Calculated properties

formula	symmetry	system	expt.	method	remark	result
MgCd2STe2	Immm	-	-	SCAN	-	density of states within about 0.4 eV of the Fermi level 0.199 states/eV per atom
monoclinic CaSnBr4	No. 12	neutral calcium monovacancy (V_{Ca}), 36-atom supercell	-	r2SCAN+rVV10	-	mean outward shift of the defect site's first shell of neighbours 0.048 Å; largest shift of a host atom 0.635 Å
rhombohedral lithium metaantimonate(11-20) surface	No. 167	10.4 Å thin film	-	hybrid DFT (HSE06)	-	calculated smallest direct gap 2.860 eV
tetragonal Rh2CoAl4	No. 123	iridium-for-rhodium substitution (Ir_{Rh}) (site 1 of 2), 1 of 8 replaced	-	DFT (r2SCAN)	-	density of states within about 0.4 eV of the Fermi level 0.419 states/eV per atom
tetragonal Hf5MnRh4(1 1 0) surface	No. 123	9.0 Å thin film	-	DFT (r2SCAN)	-	calculated band gap 0.00 eV
Mo3Re2S10	Cm	neutral Mo vacancy (site 2 of 3), 30-atom cell	-	rVV10	doubtful: the average over energy may be far from the value at the Fermi level itself, and can even change the other way	density of states within about 0.4 eV of the Fermi level 0.209 states/eV per atom
Pd3In	Pm-3m	Ag substituting for In, 1 in 8	-	WC	-	density of states within about 0.4 eV of the Fermi level 0.806 states/eV per atom
Mo2GeSi3	P4mm	Pb substituting for Ge, 1 in 4	-	DFT-LDA	-	density of states within about 0.4 eV of the Fermi level 0.182 states/eV per atom
Hf2TiInC	P2/m	Sc substituting for Hf, 1 in 12	-	r2SCAN+SOC	doubtful: it includes the strain energy of another functional's geometry	substitution energy -0.51 eV
tetragonal ordered Cd0.5Zn0.5O	No. 122	neutral oxygen interstitial (O_{i}), relative to the pure elements, supercell of 32 atoms	-	PBEsol+D3(BJ)	doubtful: it includes the strain energy of another functional's geometry	formation energy 1.38 eV
cubic ordered Mg0.75Hg0.25Se	No. 215	thallium-for-mercury substitution (Tl_{Hg}), 1 of 4 replaced	-	DFT-LDA	doubtful: it includes the strain energy of another functional's geometry	substitution energy 0.60 eV
monoclinic CaCdV2O7	No. 5	-	-	LDA+U	-	calculated band gap 3.27 eV
Mg2Ru2Sn	P4/mbm	-	-	MACE-MPA-0 (machine-learned potential)	without LO-TO splitting	highest zone-center phonon frequency 250 cm-1
hexagonal ZrCuSn	No. 187	-	-	vdW-DF2	doubtful: it includes the strain energy of another functional's geometry	formation energy -0.06 eV/atom
monoclinic K2TlInO4	No. 10	gallium-for-thallium substitution (Ga_{Tl}), 1 of 6 replaced	-	hybrid DFT (HSE06)	-	substitution energy -2.70 eV
orthorhombic La2STe2(0 1 0) surface	No. 36	8.8 Å thin film	-	DFT (r2SCAN)	-	calculated band gap 1.77 eV
ramsdellite TiO2	Pnma	Ag substituting for Ti, 1 in 8	undoped TiO2 (phase not stated): band gap = 3.0 eV (bulk)	hybrid DFT (HSE06)	-	calculated widest gap near the Fermi level 1.708 eV; calculated gap between filled and empty levels 1.708 eV; net spin moment of the cell 1 μB; largest spin moment on one atom 0.495 μB
BaI4	P-1	(010) surface, 15.7 Å film	-	HSE12	-	ionization energy 6.65 eV
hexagonal Mg2CoSn	No. 194	-	-	SevenNet-0 (machine-learned potential)	-	shear modulus (Hill average) 31.68 GPa; Young's modulus (Hill average) 85.03 GPa; elastic constant C11 128.0 GPa; elastic constant C12 89.62 GPa; elastic constant C13 52.00 GPa; elastic constant C33 164.1 GPa
beta-Y2Si2O7	C2/m	Ag substituting for Y, 25% Ag	-	r2SCAN-L	-	net spin moment of the cell 2 μB; largest spin moment on one atom 0.723 μB
tetragonal Ca2CoPtN	No. 123	neutral cobalt on the platinum site (Co_{Pt}), 30-atom supercell	-	DFT (r2SCAN)	doubtful	spin polarisation near the Fermi level -51.28 %; net spin moment of the cell 5.212 μB; largest spin moment on one atom 1.956 μB
monoclinic Ba2GeP2	No. 14	indium-for-germanium substitution (In_{Ge}), 1 of 8 replaced	-	GW (G₀W₀@r2SCAN)	doubtful	calculated widest gap near the Fermi level 0.594 eV; calculated gap between filled and empty levels 0.594 eV
tetragonal VNbW2O10	No. 99	-	-	hybrid DFT (HSE06)	doubtful	calculated widest gap near the Fermi level 1.765 eV
monoclinic AsSb3P2	No. 8	-	-	r2SCAN+D3(BJ)	-	formation energy 0.08 eV/atom